a-GaZnO (Ga:Zn = 5:1), Ga atom (neighbours O at 1.87, 1.88, 1.90, 1.95 and 2.25 Å; nearest metal Ga at 2.89 Å; 2.99 Å from the defect) at an O vacancy with one H 2.9 Å away (charge 0; as H on metal; the missing O was bonded to 3 Ga; the metals nearest to the vacant site are Ga at 1.7 Å, Ga at 1.8 Å, Ga at 2.2 Å, Ga at 3.4 Å and Ga at 3.4 Å) / r2SCAN (remark: not checked against measurements; a learned potential made the glass; this method's Ga and In couplings were 30 to 70% too small in two measured radicals; the isotropic part lacks core polarization; this form is never the stable one in HSE06) / ⁶⁹Ga isotropic hyperfine coupling constant: 90.5 MHz / principal value of A(⁶⁹Ga) with the smallest magnitude: 86.6 MHz / ⁶⁹Ga hyperfine principal value (intermediate in magnitude): 86.9 MHz / principal value of A(⁶⁹Ga) with the largest magnitude: 98.1 MHz